Simulation summary

| Crystal | Symmetry | System | Method | Result |
|---|---|---|---|---|
| Cu6 Ta1 Ti1 | Pmm2, orthorhombic | [100], [001] shear strain component = +3.6% | r²SCAN | average nearest-neighbour interatomic distance 2.525 Å; shortest bond length from Ti to its first coordination sphere 2.565 Å; maximum first-shell bond length around titanium 2.753 Å |
| ordered Mg₀.₅Zn₀.₅O | P4̄m2, tetragonal | (001) biaxial strain, ε_∥ = +2.4%, ε_⊥ = 0 | GGA-PBE | average nearest-neighbour interatomic distance 2.024 Å; shortest bond length from Zn to its first coordination sphere 2.038 Å; maximum first-shell bond length around zinc 2.038 Å |
| niobium disulfide (NbS₂) | - | atomically thin sheet | GGA-PBE | average nearest-neighbour interatomic distance 2.483 Å; vertical height h between the lowest and highest atoms 3.079 Å; lattice constant a 3.375 Å; mean distance d_avg of the 6 nearest atoms from the Nb site 2.483 Å |
| TaVW2S8 | Pmm2 | on the lattice of TaNbW2S8 | PBE+D3(BJ) | average nearest-neighbour interatomic distance 2.405 Å; mean distance d_avg of the 6 nearest atoms from the V site 2.380 Å |
| Co3 Fe2 Pt2 | I4/mmm, tetragonal | (100) biaxial strain, ε_∥ = +3%, ε_⊥ = 0 | GGA-PBE | average nearest-neighbour interatomic distance 2.597 Å; shortest bond length from Fe to its first coordination sphere 2.659 Å; maximum first-shell bond length around iron 2.739 Å |
| tantalum phosphide (TaP) | P6̄m2, hexagonal | lattice parameters set to MoP values | GGA-PBEsol | average nearest-neighbour interatomic distance 2.439 Å; mean distance d_avg of the 6 nearest atoms from the Ta site 2.439 Å |
| Br1 In2 Sb1 | - | atomically thin sheet | GGA-PBEsol | average nearest-neighbour interatomic distance 2.914 Å; vertical height h between the lowest and highest atoms 3.818 Å; lattice constant a 4.915 Å; mean distance d_avg of the 4 nearest atoms from the Br site 2.963 Å |
| Ni2B | I4/mcm | on the lattice of Fe2B | LDA | average nearest-neighbour interatomic distance 2.075 Å; mean distance d_avg of the 15 nearest atoms from the Ni site 2.417 Å |
| Cd1 O2 Sn1 | P4mm, tetragonal | lattice parameters set to SnZnO₂ values | PBE+D3(BJ) | average nearest-neighbour interatomic distance 2.195 Å; mean distance d_avg of the 4 nearest atoms from the Cd site 2.231 Å |
| platinum monogermanide (PtGe) | Pnma, orthorhombic | lattice parameters set to NiGe values | GGA-PBEsol | average nearest-neighbour interatomic distance 2.387 Å; mean distance d_avg of the 10 nearest atoms from the Pt site 2.551 Å |
| C2 Sc1 Ti1 | R3̄m, rhombohedral | uniaxial strain ∥ [0001]: +2%, transverse dimensions constant | GGA-PBEsol | average nearest-neighbour interatomic distance 2.213 Å; shortest bond length from Ti to its first coordination sphere 2.181 Å; maximum first-shell bond length around titanium 2.181 Å |
| Li1 Pd3 | Pm3̄m, cubic | lattice parameters set to LiAu₃ values | GGA-PBEsol | average nearest-neighbour interatomic distance 2.816 Å; mean distance d_avg of the 12 nearest atoms from the Pd site 2.816 Å |
| Hf2 N8 Ti3 Zr3 | P2/m, monoclinic | (001) biaxial strain, ε_∥ = -4.5%, ε_⊥ = 0 | GGA-PBEsol | average nearest-neighbour interatomic distance 2.086 Å; shortest bond length from N to its first coordination sphere 2.041 Å; maximum first-shell bond length around nitrogen 2.302 Å |
| Bi1 Li2 Nb1 O6 | R3̄, rhombohedral | uniaxial strain ∥ [0001]: +3%, transverse dimensions constant | GGA-PBEsol | average nearest-neighbour interatomic distance 2.001 Å; shortest bond length from Li to its first coordination sphere 1.988 Å; maximum first-shell bond length around lithium 1.988 Å |
| Mo2 Re1 Te8 Ti1 | Pmm2, orthorhombic | [100], [010] shear strain component = +3.38% | rVV10 | average nearest-neighbour interatomic distance 2.756 Å; shortest bond length from Re to its first coordination sphere 2.737 Å; maximum first-shell bond length around rhenium 2.750 Å |
| In2 Tl1 | P6/mmm, hexagonal | lattice parameters set to TlBi₂ values | GGA-PBE | average nearest-neighbour interatomic distance 3.355 Å; mean distance d_avg of the 11 nearest atoms from the In site 3.565 Å |